Simulation summary

According to r2SCAN+rVV10, an isolated slab with 8 metal-atom layers built from bulk P21/c ZrO2 in the (110) orientation (with 4 H2O taken up on each face per 39 Å² cell) (remark: not checked against measurements) has a relative energy ΔE taking the bulk m-phase (P21/c) and isolated H2O at 0 K as zero of -191.6 meV per cation. According to one-shot HSE06 on r2SCAN+rVV10 orbitals and geometries, an isolated slab with 8 metal-atom layers built from bulk P21/c HfO2 in the (110) orientation (with 2 H2O taken up on each face per 38 Å² cell) (remark: not checked against measurements) has a relative energy ΔE taking the bulk m-phase (P21/c) and isolated H2O at 0 K as zero of 53.9 meV per cation. At the r2SCAN+rVV10 level, a t-Hf0.5Zr0.5O2 (001) slab in vacuum (P42/nmc, 4 cation layers) (indexed on a 3.6 × 3.6 × 5.2 Å cell, Hf and Zr in alternate planes, with 2 H2O taken up on each face per 26 Å² cell) (remark: not checked against measurements; it may have no barrier to the lower form; only metastable) shows a relative energy ΔE taking the bulk m-phase (P21/c) and isolated H2O at 0 K as zero of 92.3 meV per cation and a ΔE above the lowest-energy configuration found for the same film of 73 meV per cation.